[PET-OMat-S (machine-learned potential)] W₅TiNi₂ in P4̄m2: cell volume per atom = 14.9 A^3/atom
[DD-RSH-CAM] SrCaMg4O6 in C2/m: theoretical band gap = 6.57 eV